First-principles data

With r²SCAN, we obtain for rock-salt SrSe an ion-clamped dielectric constant (r²SCAN) of 4.69. In experiments on it, the electronic permittivity is 4.24. With r²SCAN, we obtain for BaHfV2O8 (C2/m) an ion-clamped dielectric constant (r²SCAN) of 3.57. Calculations on Tl3SbS3 (R3m) with r²SCAN yield an ion-clamped dielectric constant (r²SCAN) of 9.13. With r²SCAN, we obtain for Rb2Zn2W3O12 (R3) an ion-clamped dielectric constant (r²SCAN) of 2.97. With r²SCAN, we obtain for CuAu3S2 (C2/c) an ion-clamped dielectric constant (r²SCAN) of 8.12. Calculations on Cu3VO4 (I-42m) with r²SCAN yield an ion-clamped dielectric constant (r²SCAN) of 10.19. With r²SCAN, we obtain for LuCu5S4 (P2/m) an ion-clamped dielectric constant (r²SCAN) of 9.26. Calculations on CsCl-type CsH (Pm-3m) with r²SCAN yield an ion-clamped dielectric constant (r²SCAN) of 3.36. Calculations on Tl2PtCl6 (Fm-3m) with r²SCAN yield an ion-clamped dielectric constant (r²SCAN) of 4.28. With r²SCAN, we obtain for Ag3Au5S4 (P-1) an ion-clamped dielectric constant (r²SCAN) of 8.96. Calculations on scheelite-type KReO4 with r²SCAN yield an ion-clamped dielectric constant (r²SCAN) of 2.72. With r²SCAN, we obtain for BiBO3 (Pna2_1) an ion-clamped dielectric constant (r²SCAN) of 4.40. With r²SCAN, we obtain for SrSiO3 (Cm) an ion-clamped dielectric constant (r²SCAN) of 2.66. With r²SCAN, we obtain for Rb2Te2 (Pbam) an ion-clamped dielectric constant (r²SCAN) of 5.57. Calculations on KAlICl3 (P21/c) with r²SCAN yield an ion-clamped dielectric constant (r²SCAN) of 2.53. Calculations on K2PdBr3F (Amm2) with r²SCAN yield an ion-clamped dielectric constant (r²SCAN) of 3.25. Calculations on CsAgO2 (Cmcm) with r²SCAN yield an ion-clamped dielectric constant (r²SCAN) of 3.78. With r²SCAN, we obtain for BaCu2SnSe4 (Ama2) an ion-clamped dielectric constant (r²SCAN) of 8.66. With r²SCAN, we obtain for Cs2Te (Pnma) an ion-clamped dielectric constant (r²SCAN) of 3.79. With r²SCAN, we obtain for MgBe3SiC3 (P2_1/m) an ion-clamped dielectric constant (r²SCAN) of 6.79. Calculations on HfTiN2Cl2 (P2/m) with r²SCAN yield an ion-clamped dielectric constant (r²SCAN) of 5.76. Calculations on Ra2GaNbO6 (Fm-3m) with r²SCAN yield an ion-clamped dielectric constant (r²SCAN) of 4.82. With r²SCAN, we obtain for SrY2Se4 (C2/m) an ion-clamped dielectric constant (r²SCAN) of 5.40. Calculations on Na2ZnSiS4 (Pc) with r²SCAN yield an ion-clamped dielectric constant (r²SCAN) of 4.19.